{"compound": "ZnNiO2", "space_group": "R3m", "system": "spins up-down-up-down", "method": "PBEsol", "remark": "doubtful", "energy relative to the parallel start [meV per Ni atom]": 99.48}
{"compound": "NiO", "space_group": "I4/mmm", "system": "spins 120° spiral", "method": "LDA", "remark": "doubtful", "energy relative to the parallel start [meV per Ni atom]": -71.71}